Simulation summary

According to r2SCAN ΔSCF, substitutional lithium on the beryllium site (Li_Be) in wurtzite beryllium monoxide (charge -1, atom: O with 3 Be at 1.58 Å and 1 Li at 1.81 Å, 1.8 Å from the defect) (remark: such values missed their lab check) has a core-level O 1s binding-energy shift (relative to the perfect crystal) of -1.47 eV, an initial-state part of the O 1s shift (relative to the perfect crystal) of -1.58 eV and a final-state (screening) part of the O 1s shift (relative to the perfect crystal) of 0.11 eV.

According to HSE06 ΔSCF, an O atom (bonded to 1 Al at 1.99 Å and 3 Ga at 2.02 to 2.06 Å; 2.6 Å from the defect's centre; 1.2 Å into the β-Ga2O3 from the interface) at an O vacancy (charge 0; 3.1 Å into the β-Ga2O3 from the interface) in a stack of a-Al2O3 on (-201)-oriented β-Ga2O3 (remark: atoms' shifts narrowly missed their lab check; one small model of the interface; the glass has partly ordered) has a core-level O 1s binding-energy shift (relative to the same atom without the defect) of 0.15 eV.

At the r2SCAN ΔSCF on HSE06 geometries level, an O atom (bonded to 2 Si at 1.61 to 1.63 Å with an angle of 138°; 3.3 Å from the defect's centre; 1.4 Å into the amorphous SiO2 from the interface) at a Ge dangling bond (backed by two Si and one Ge) (charge 0; spin moment 1 μB; 0.9 Å into the Si0.25Ge0.75 from the interface) in a stack of relaxed Si0.25Ge0.75(001) capped with SiO2 (remark: atoms' shifts narrowly missed their lab check; one small model of the interface; the alloy is an ordered stand-in; the mean of any spin-split line) shows a core-level O 1s binding-energy shift (relative to the same atom without the defect) of -0.05 eV.

At the r2SCAN ΔSCF on HSE06 geometries level, an O atom (bonded to 2 Si at 1.65 to 1.66 Å with an angle of 131°; 0.7 Å from the defect's centre; 3.3 Å into the amorphous Si2N2O from the interface) at an N vacancy (charge 0; spin moment 1 μB; 2.7 Å into the amorphous Si2N2O from the interface) in a stack of (001)Si/Si2N2O structure (remark: atoms' shifts narrowly missed their lab check; one small model of the interface; the mean of any spin-split line; atoms move off their sites) shows a core-level O 1s binding-energy shift (relative to the same atom without the defect) of 0.12 eV.

According to LAK ΔSCF on r2SCAN geometries, an O atom (bonded to 4 Zr at 2.07 to 2.43 Å; 3.7 Å into the amorphous ZrO2 from the electrode's outer plane) in a stack of amorphous ZrO2 between Pt(111) electrodes (remark: atoms' shifts narrowly missed their lab check; one small model of the interface; the shift's zero is unsure by a few tenths of an eV) has a core-level O 1s binding-energy shift (relative to the mean line 3 to 5.5 Å from the metal in the amorphous ZrO2) of 0.90 eV.

According to r2SCAN ΔSCF on HSE06 geometries, an O atom (bonded to 2 Si at 1.60 to 1.63 Å with an angle of 158°; 4.6 Å from the defect's centre; 1.3 Å into the amorphous SiO2 from the interface) at an O vacancy with added F (charge +1; 5.7 Å into the amorphous SiO2 from the interface) in a stack of amorphous SiO2 on amorphous InGaZnO4 (remark: atoms' shifts narrowly missed their lab check; one small model of the interface) has a core-level O 1s binding-energy shift (relative to the same atom without the defect) of 2.36 eV.

According to r2SCAN ΔSCF, the O atom (of those within 4 Å) whose 1s level changes most at interstitial H (charge -1) in a-In–Ga–Zn–O with cation ratio In:Ga:Zn = 2:1:3 (remark: not checked against measurements; a learned potential made the glass; without the cell's charged background, about 0.2 eV higher per unit of positive charge; some sites aren't minima in HSE06; some sites include a lasting rearrangement of the glass; most sites probably have a lower form) has a core-level O 1s binding-energy shift (relative to its element's mean in the defect-free film, mean over 28 sites) of -0.31 eV, a core-level O 1s binding-energy shift (relative to its element's mean in the defect-free film, lowest of 28 sites) of -0.95 eV, a core-level O 1s binding-energy shift (relative to its element's mean in the defect-free film, highest of 28 sites) of 0.42 eV, a core-level O 1s binding-energy shift (relative to its element's mean in the defect-free film, mean over the 3 sites where it's bonded to 1 Ga and 3 Zn) of -0.18 eV, a core-level O 1s binding-energy shift (relative to its element's mean in the defect-free film, mean over the 3 sites where it's bonded to 2 In and 1 Ga) of -0.65 eV and a core-level O 1s binding-energy shift (relative to its element's mean in the defect-free film, mean over the 3 sites where it's bonded to 2 In and 1 Zn) of -0.63 eV.

According to LAK ΔSCF on r2SCAN geometries, an O atom (neighbours Zn at 2.02 Å (which has 3 O), In at 2.16 Å (5 O), In at 2.20 Å (6 O), In at 2.24 Å (6 O); 3.2 Å from the defect) at interstitial H (charge -1; as H on metal; nearest metals Zn at 1.6 Å, Zn at 1.7 Å, In at 2.9 Å, In at 3.3 Å and Zn at 3.6 Å) in amorphous In-Zn oxide (In:Zn = 2:1) (remark: not checked against measurements; a learned potential made the glass; usually not the lowest form at this charge; includes a lasting rearrangement of the glass; without the cell's charged background, about 0.2 eV higher per unit of positive charge) has a core-level O 1s binding-energy shift (relative to its element's mean in the defect-free film) of 0.28 eV.

According to HSE06 ΔSCF, an O atom (bonded to 2 Si at 1.66 Å with an angle of 162°; 3.0 Å from the defect's centre; 2.7 Å into the amorphous SiO2 from the SiO2/HfO2 interface nearest the channel's lower face) at a Si dangling bond (backed by two Ge and one Si) with added OH (charge 0; 0.3 Å into the amorphous SiO2 from the Si0.75Ge0.25/SiO2 interface at the channel's lower face) in a stack of HfO2/SiO2 on (001) Si0.75Ge0.25 coherently strained to silicon (remark: atoms' shifts narrowly missed their lab check; one small model of the interface; the alloy is an ordered stand-in) has a core-level O 1s binding-energy shift (relative to the same atom without the defect) of -0.17 eV.

At the PBEsol ΔSCF on HSE06 geometries level, an O atom (bonded to 3 Zr at 2.07 to 2.38 Å and 1 Hf at 2.15 Å; 2.4 Å from the defect's centre; 2.7 Å into the amorphous Hf0.5Zr0.5O2 from the SiO2/Hf0.5Zr0.5O2 interface nearest the channel's lower face) at an O vacancy (charge 0; 0.9 Å into the amorphous Hf0.5Zr0.5O2 from the SiO2/Hf0.5Zr0.5O2 interface nearest the channel's lower face) in a stack of (001) silicon with Hf0.5Zr0.5O2 over an interlayer of SiO2 (remark: atoms' shifts narrowly missed their lab check; one small model of the interface; without the defect, a final state kept from drawing electrons into an empty level; a final state kept from drawing electrons into an empty level) shows a core-level O 1s binding-energy shift (relative to the same atom without the defect) of 0.15 eV, an initial-state part of the O 1s shift (relative to the same atom without the defect) of 0.21 eV and a final-state (screening) part of the O 1s shift (relative to the same atom without the defect) of -0.06 eV.

At the PBEsol ΔSCF on HSE06 geometries level, an O atom (bonded to 1 S at 1.51 Å and 2 Hf at 2.27 to 2.35 Å; bonded to the added S; 1.5 Å into the amorphous HfO2 from the interface) at an O vacancy with added S (charge +6; 2.2 Å into the amorphous HfO2 from the interface) in a stack of all-amorphous HfO2-on-In2O3 stack (remark: atoms' shifts narrowly missed their lab check; one small model of the interface; includes a wider rearrangement of the stack) shows a core-level O 1s binding-energy shift (relative to the same atom without the defect) of 3.59 eV, an initial-state part of the O 1s shift (relative to the same atom without the defect) of 3.05 eV and a final-state (screening) part of the O 1s shift (relative to the same atom without the defect) of 0.54 eV.

According to r2SCAN ΔSCF on HSE06 geometries, an O atom (bonded to 3 Hf at 1.98 to 2.27 Å; 3.7 Å from the defect's centre; 2.1 Å into the amorphous HfO2 from the interface) at an O vacancy (charge +2; 2.7 Å into the amorphous HfO2 from the interface) in a stack of (001)Si/HfO2 structure (remark: atoms' shifts narrowly missed their lab check; one small model of the interface; includes a wider rearrangement of the stack; atoms move off their sites) has a core-level O 1s binding-energy shift (relative to the mean line inside the amorphous HfO2 without the defect) of 0.33 eV.

According to PBEsol ΔSCF on HSE06 geometries, an O atom (bonded to 2 Si at 1.59 to 1.66 Å with an angle of 152°; 3.5 Å from the defect's centre; 0.7 Å into the Si from the interface) at P on Si's site with added H (charge +2; 2.7 Å into the Si from the interface) in a stack of (001)Si/SiO2 structure (remark: atoms' shifts narrowly missed their lab check; one small model of the interface; includes this model's interface dipole) has a core-level O 1s binding-energy shift (relative to the mean line inside the amorphous SiO2 without the defect) of -0.16 eV, an initial-state part of the O 1s shift (relative to the mean line inside the amorphous SiO2 without the defect) of 1.27 eV and a final-state (screening) part of the O 1s shift (relative to the mean line inside the amorphous SiO2 without the defect) of -1.43 eV.

According to HSE06 ΔSCF on r2SCAN geometries, an O atom (neighbours Zn at 1.90 Å (which has 4 O), Zn at 1.93 Å (4 O), Zn at 1.97 Å (3 O), In at 2.22 Å (6 O); 3.11 Å from the defect) at interstitial H (charge -1; as H on metal; nearest metals Zn at 1.6 Å, In at 1.9 Å, Zn at 2.2 Å, Zn at 3.1 Å and In at 3.2 Å) in a-InZnO (In:Zn = 1:5) (remark: not checked against measurements; a learned potential made the glass; usually not the lowest form at this charge; includes a lasting rearrangement of the glass; without the cell's charged background, about 0.2 eV higher per unit of positive charge) has a core-level O 1s binding-energy shift (relative to its element's mean in the defect-free film) of 0.22 eV.

According to r2SCAN ΔSCF, the O atom (of those within 4 Å) whose 1s level changes most at an O vacancy (charge +2) in a-GaZnO (Ga:Zn = 1:2) (remark: not checked against measurements; a learned potential made the glass; without the cell's charged background, about 0.2 eV higher per unit of positive charge; most sites include a lasting rearrangement of the glass) has a core-level O 1s binding-energy shift (relative to its element's mean in the defect-free film, mean over the 10 sites where it's bonded to 1 Ga and 3 Zn) of 0.29 eV.

At the r2SCAN ΔSCF on r2SCAN+rVV10 geometries level, a surface O atom (bonded to 3 La, and to Al of the adsorbate; 0.7 Å below the adsorbate-free surface's top heavy atom) beside the adsorbed product of the step O-H* + AlEt3 → O-AlEt2* + C2H6 on hydroxylated hexagonal La2O3(0001), with 10.0 OH per nm² (coverage 0.83 per nm²) (remark: its lab check passed, but had no case like this; one of several forms of this termination; the surface is metastable, as it has a lower form; the substrate's O line converged slowly; the product may have lower forms; a little less sure, as it converged slowly) shows a core-level O 1s binding-energy shift (relative to the substrate's own line) of 0.66 eV and a final-state (screening) part of the O 1s shift (relative to the substrate's own line) of 0.54 eV.

At the PBEsol ΔSCF on HSE06 geometries level, an O atom (bonded to 2 Si at 1.60 to 1.64 Å with an angle of 123°; 2.7 Å from the defect's centre; 2.3 Å into the amorphous SiO2 from the interface) at interstitial H (charge -1; 4.5 Å into the amorphous SiO2 from the interface) in a stack of all-amorphous Al2O3-on-SiO2 stack (remark: atoms' shifts narrowly missed their lab check; one small model of the interface) shows a core-level O 1s binding-energy shift (relative to the same atom without the defect) of -0.86 eV, an initial-state part of the O 1s shift (relative to the same atom without the defect) of -0.79 eV and a final-state (screening) part of the O 1s shift (relative to the same atom without the defect) of -0.07 eV.

According to r2SCAN ΔSCF on HSE06 geometries, an O atom (bonded to 1 H at 0.97 Å, 1 Ga at 1.94 Å, 1 Zn at 2.06 Å and 1 In at 2.29 Å; bonded to the added H; 5.5 Å into the amorphous InGaZnO4 from the interface) at an O vacancy with added 2 H (charge +2; 5.1 Å into the amorphous InGaZnO4 from the interface) in a stack of all-amorphous HfO2-on-InGaZnO4 stack (remark: atoms' shifts narrowly missed their lab check; one small model of the interface; includes a wider rearrangement of the stack; the passivant doesn't stay bonded at the defect) has a core-level O 1s binding-energy shift (relative to the same atom without the defect) of 2.57 eV.

According to PBEsol ΔSCF on HSE06 geometries, an O atom (bonded to 2 Si at 1.64 Å with an angle of 136°; 4.6 Å from the defect's centre; 4.1 Å into the amorphous SiO2 from the other interface) at an O vacancy (charge 0; 6.2 Å into the amorphous SiO2 from the interface) in a stack of m-HfO2(001) on a-SiO2 (remark: atoms' shifts narrowly missed their lab check; one small model of the interface) has a core-level O 1s binding-energy shift (relative to the same atom without the defect) of -0.06 eV, an initial-state part of the O 1s shift (relative to the same atom without the defect) of -0.06 eV and a final-state (screening) part of the O 1s shift (relative to the same atom without the defect) of 0.00 eV.

At the r2SCAN ΔSCF on r2SCAN+rVV10 geometries level, an O atom (bonded to N, and to Si of the surface) of intact adsorbed N2O on clean β-Si3N4(0001) surface (0.67 nm⁻² coverage) (remark: not checked against measurements; the surface is metastable, as it has a lower form; less sure, as electrons probably drifted into a level that the hole pulls down) shows a core-level O 1s binding-energy shift (relative to O bonded to N in gaseous N2O) of -3.09 eV and a final-state (screening) part of the O 1s shift (relative to O bonded to N in gaseous N2O) of -2.80 eV.

According to r2SCAN ΔSCF on HSE06 geometries, an O atom (bonded to 2 Al at 1.70 to 1.72 Å with an angle of 145°; 2.6 Å from the defect's centre; 1.8 Å into the amorphous Al2O3 from the interface) at an O vacancy (charge 0; 0.6 Å into the amorphous In3GaZn2O8 from the interface) in a stack of all-amorphous Al2O3-on-In3GaZn2O8 stack (remark: atoms' shifts narrowly missed their lab check; one small model of the interface) has a core-level O 1s binding-energy shift (relative to the same atom without the defect) of 0.06 eV.

At the r2SCAN ΔSCF on HSE06 geometries level, an O atom (bonded to 4 La at 2.25 to 3.14 Å; 6.3 Å from the defect's centre; 4.9 Å into the amorphous La2O3 from the other interface) at an O vacancy (charge +1; spin moment 1 μB; 3.5 Å into the amorphous La2O3 from the interface) in a stack of all-amorphous La2O3-on-HfO2 stack (remark: atoms' shifts narrowly missed their lab check; one small model of the interface; the mean of any spin-split line) shows a core-level O 1s binding-energy shift (relative to the mean line inside the amorphous La2O3 without the defect) of -0.11 eV.

At the r2SCAN ΔSCF level, Hf on Zr's site next to La on Zr's site in monoclinic ZrO2 (space group P21/c) (charge -1, atom: O with 2 Zr at 2.13 to 2.20 Å, 1 Hf at 2.14 Å and 1 La at 2.33 Å, 2.1 Å from the defect) (remark: such values missed their lab check) shows a core-level O 1s binding-energy shift (relative to the same site in the perfect crystal) of -0.25 eV, a core-level O 1s binding-energy shift (relative to the mean over O's sites in the perfect crystal) of -0.03 eV, an initial-state part of the O 1s shift (relative to the same site in the perfect crystal) of -0.34 eV and a final-state (screening) part of the O 1s shift (relative to the same site in the perfect crystal) of 0.09 eV.

At the PBEsol ΔSCF on r2SCAN geometries level, an O atom (bonded to 2 Hf at 2.01 to 2.04 Å and 1 Ti at 2.14 Å; 3.0 Å from the defect's centre; 2.1 Å into the monoclinic HfO2(010) from the electrode's outer plane) at Al on Hf's site (3.3 Å into the monoclinic HfO2(010) from the electrode's outer plane) in a stack of TiN(001)/monoclinic HfO2(010)/TiN(001) capacitor (remark: atoms' shifts narrowly missed their lab check; one small model of the interface; the stack has a lower, rebuilt form; the shift's zero is unsure by a few tenths of an eV) shows a core-level O 1s binding-energy shift (relative to the mean line 3 to 5.5 Å from the metal in the monoclinic HfO2(010) without the defect) of -0.48 eV, an initial-state part of the O 1s shift (relative to the mean line 3 to 5.5 Å from the metal in the monoclinic HfO2(010) without the defect) of -0.18 eV and a final-state (screening) part of the O 1s shift (relative to the mean line 3 to 5.5 Å from the metal in the monoclinic HfO2(010) without the defect) of -0.30 eV.

At the PBEsol ΔSCF on r2SCAN+rVV10 geometries level, an O atom (in C5H5O3Ru; bonded to 2 O) of the adsorbed product of the step O-Ru(C5H5)* + O3 → O-Ru(C5H5O3)* (earlier: RuCp2 binds at O-H and loses Cp as CpH) on α-cristobalite SiO2(101) with 4.9 single silanols per nm² (coverage 0.61 per nm²) (remark: not checked against measurements; the product may have lower forms; less sure, as electrons probably drifted into a level that the hole pulls down) shows a core-level O 1s binding-energy shift (relative to O bonded to 2 O in gaseous O3) of -7.01 eV.

According to PBEsol ΔSCF on HSE06 geometries, an O atom (bonded to 4 Zr at 2.15 to 2.33 Å; 2.3 Å from the defect's centre; 5.9 Å into the amorphous ZrO2 from the interface) at an O vacancy (charge 0; 5.7 Å into the amorphous ZrO2 from the interface) in a stack of all-amorphous ZrO2-on-Al2O3 stack (remark: atoms' shifts narrowly missed their lab check; one small model of the interface; includes a wider rearrangement of the stack) has a core-level O 1s binding-energy shift (relative to the mean line inside the amorphous ZrO2 without the defect) of 0.48 eV, an initial-state part of the O 1s shift (relative to the mean line inside the amorphous ZrO2 without the defect) of 0.53 eV and a final-state (screening) part of the O 1s shift (relative to the mean line inside the amorphous ZrO2 without the defect) of -0.05 eV.

At the r2SCAN ΔSCF on r2SCAN+rVV10 geometries level, an O atom (in CO; bonded to C) of reacted Mo(CO)6 (split into C5MoO5 (on Pd) and CO (on Pd)) on Pd(111) (clean surface) (0.95 nm⁻² coverage) (remark: not checked against measurements; other products may be lower) shows a core-level O 1s binding-energy shift (relative to O bonded to C in gaseous hexacarbonylmolybdenum, after adding the adsorbate-free surface's work function) of -3.76 eV, an initial-state part of the O 1s shift (relative to O bonded to C in gaseous hexacarbonylmolybdenum, after adding the adsorbate-free surface's work function) of -1.01 eV and a final-state (screening) part of the O 1s shift (relative to O bonded to C in gaseous hexacarbonylmolybdenum, after adding the adsorbate-free surface's work function) of -2.75 eV.

At the HSE06 ΔSCF on r2SCAN geometries level, an O atom (of a hydroxyl; neighbours Ga at 1.84 Å (which has 4 O), Ga at 1.93 Å (5 O); H at 1.008 Å; 1.01 Å from the defect) at interstitial H (charge +1; as a hydroxyl; nearest metals Ga at 2.3 Å, Ga at 2.5 Å, Ga at 2.5 Å, Ga at 2.7 Å and Zn at 2.8 Å) in a-GaZnO (Ga:Zn = 2:1) (remark: a learned potential made the glass; includes a lasting rearrangement of the glass; without the cell's charged background, about 0.2 eV higher per unit of positive charge) shows a core-level O 1s binding-energy shift (relative to its element's mean in the defect-free film) of 1.32 eV.

At the HSE06 ΔSCF on r2SCAN geometries level, an O atom (neighbours Ga at 1.82 Å (which has 3 O), Ga at 1.88 Å (4 O), Zn at 2.05 Å (4 O); 2.54 Å from the defect) at an O vacancy holding one H (charge +1; as H on metal; the missing O was bonded to 1 Ga and 3 Zn; nearest metals Ga at 1.8 Å, Zn at 2.1 Å, Zn at 2.6 Å, Zn at 2.8 Å and Ga at 3.2 Å) in amorphous Ga-Zn oxide (Ga:Zn = 1:5) (remark: not checked against measurements; a learned potential made the glass; without the cell's charged background, about 0.2 eV higher per unit of positive charge) shows a core-level O 1s binding-energy shift (relative to its element's mean in the defect-free film) of 0.62 eV.

According to HSE06 ΔSCF on r2SCAN geometries, Si on Hf's site next to Ta on Hf's site in HfZrO4 (space group Pc) (polar orthorhombic phase, Hf and Zr in alternate (001) planes, charge -1, atom: O with 1 Ta at 1.93 Å, 2 Zr at 2.12 to 2.22 Å and 1 O at 2.44 Å, 1.9 Å from the defect) (remark: such values missed their lab check) has a core-level O 1s binding-energy shift (relative to the same site in the perfect crystal) of -0.67 eV and a core-level O 1s binding-energy shift (relative to the mean over O's sites in the perfect crystal) of -0.42 eV.

At the HSE06 ΔSCF on r2SCAN geometries level, a hydroxyl's O at interstitial H (charge +1) in a-In–Ga–Zn–O with cation ratio In:Ga:Zn = 2:1:1 (remark: a learned potential made the glass; without the cell's charged background, about 0.2 eV higher per unit of positive charge; some sites aren't minima in HSE06; some sites include a lasting rearrangement of the glass) shows a core-level O 1s binding-energy shift (relative to its element's mean in the defect-free film, mean over the 3 sites where it's bonded to 1 In and 2 Zn) of 1.49 eV.

At the LAK ΔSCF on r2SCAN geometries level, an O atom (of a hydroxyl; neighbours In at 2.10 Å (which has 5 O), Zn at 2.26 Å (5 O), In at 2.28 Å (5 O); H at 0.990 Å; 0.99 Å from the defect) at an O vacancy holding two H (charge +2; as one H on metal and a hydroxyl; the missing O was bonded to 3 In and 1 Zn; nearest metals In at 2.2 Å, In at 2.4 Å, Zn at 2.5 Å, In at 3.1 Å and In at 3.2 Å) in a-In–Ga–Zn–O with cation ratio In:Ga:Zn = 1:3:6 (remark: a learned potential made the glass; without the cell's charged background, about 0.2 eV higher per unit of positive charge) shows a core-level O 1s binding-energy shift (relative to its element's mean in the defect-free film) of 1.25 eV.